Calculated properties

Calculations on the (110) surface of B2 TiRu (Pm-3m) (12.9 Å film) with PET-OMat-S (machine-learned potential) yield a surface energy of 2.5 J/m².
Calculations on Zn replacing Ga in ScInGaAlS6 (R3) (substitution level 1/4) with DFT-HSE06 yield a calculated widest gap near the Fermi level of 1.912 eV, a calculated gap between filled and empty levels of 0.260 eV, a net spin moment of the cell of 1 μB and a largest spin moment on one atom of 0.061 μB.